Task: estimate the r2SCAN meta-GGA result for AlGaY<sub>2</sub>Ge [Pmmn].
Answer: enthalpy of formation -0.70 eV atom⁻¹